Ta4ZnC2As (P-6m2) was studied in r2SCAN, where its optical absorption per unit volume of a small spherical particle in water between 400 and 700 nm equals 13 μm²/μm³ and its optical absorption per unit volume of a small spherical particle in water between 700 and 1350 nm equals 4.8 μm²/μm³.
V3Al2 (C2/c, monoclinic) was studied in r2SCAN, where its optical absorption per unit volume of a small spherical particle in water between 400 and 700 nm equals 12 μm²/μm³ and its optical absorption per unit volume of a small spherical particle in water between 700 and 1350 nm equals 3.9 μm²/μm³.